| compound | symmetry | system | method | remark | result |
|---|---|---|---|---|---|
| MgPt6Sn | P4/mmm | neutral Pt vacancy (next to 2 Mg, 8 Pt and 2 Sn), 32-atom cell, from the pure elements | mBEEF | doubtful: it includes the strain energy of another functional's geometry | ΔEf 1.58 eV |
| tetragonal Fe₂AlGe | P4/mmm | neutral antisite Fe on the Al sublattice, 32-atom cell | r2SCAN | doubtful: the cells may be in different spin or electronic states, so their differences needn't come from the stated change | DOS within ~0.4 eV of EF 0.631 states/eV per atom; degree of spin polarisation around EF -27.57 %; total magnetization of the cell 6.413 μB; max. atomic spin moment ms 2.825 μB |
| orthorhombic UAu₂Al₂ | Cmme | - | MACE-MPA-0 (machine-learned potential) | not the ground state | atomic volume 19.8 Å³ per atom |
| tetragonal Fe₆CoPt | P4/mmm | Mn at the Fe position (site 3 of 3), 16.7% Mn | PBEsol | - | a-axis length 4.055 Å; unit cell dimension c 5.744 Å; doped-site bond distance d_avg, averaged over the 8 nearest neighbours 2.535 Å; per-atom volume change ΔV/V0 0.179 % |